Simulation summary

DFT (r2SCAN) gives Zr3Be2Ge2 (space group Immm) (elements: metals) an E_form of the lowest-energy stoichiometric antisite pair of 0.99 eV.

DFT (r2SCAN) gives L12 Cu3Al (elements: metals) an E_form of the lowest-energy stoichiometric antisite pair of 0.52 eV.